Simulation summary

## amorphous In-Ga-Zn oxide (In:Ga:Zn = 1:1:4), O atom (bonded to 1 In, 1 Ga and 1 Zn; 3.33 Å from the defect) at interstitial H (charge +1; as a hydroxyl; nearest metals Zn at 2.4 Å, Ga at 2.4 Å, Zn at 2.6 Å, In at 2.7 Å and Ga at 2.8 Å)
r2SCAN results
remark: such values missed their lab check; a learned potential made the glass; includes a lasting rearrangement of the glass
oxygen-17 quadrupolar coupling C_Q: 2.82 MHz
quadrupolar asymmetry: 0.60

## vacant O site near the interface of orthorhombic-phase Hf0.5Zr0.5O2(100) on amorphous Al2O3, 2.3 Å into the amorphous Al2O3 from interface 1, total charge +1, reaction: H in the O vacancy → the vacancy + H on a nearby anion
r2SCAN + harmonic transition-state theory results
remark: one path at one site in one model; the products have a lower arrangement; only H's modes are counted; no tunnelling; not checked against measurements
kinetic isotope effect on the reverse rate constant, k_H/k_D, at 125 °C: 4.2
kinetic isotope effect on the reverse rate constant, k_H/k_D, at 400 °C: 2.4

## dissociation of adsorbed MoO2Br2 into adsorbed MoO2Br and Br on CH3-precovered Mo(321) (7.2 CH3 per nm²), cell cross-section 1.11 nm^2
harmonic transition-state theory on r2SCAN+rVV10//rev-vdW-DF2 results
remark: the same calculation in rev-vdW-DF2 missed its lab check on clean surfaces' barriers; the layer rearranges into a higher form than its reference, and a lower one may exist; the search may have missed a lower arrangement of the layer; may be too fast, as any rise to the separated fragments isn't counted; further bonds break past the saddle
200 °C forward rate constant, log10(k/s⁻¹): 4.8
300 °C forward rate constant, log10(k/s⁻¹): 6.2
400 °C forward rate constant, log10(k/s⁻¹): 7.2
log10 of the reactive sticking probability at 300 °C, assuming no blocking by the layer: 0.0

## C replacing Ga near the interface of Si3N4 on the polar GaN surfaces, d = 5.7 Å into GaN, interface 1: Ga-polar GaN(0001)/Si3N4
r2SCAN results
remark: one site in one model; one charge is only metastable; the same calculation in HSE06 missed its lab check
E_t − E_v (+1/0), GaN: 2.52 eV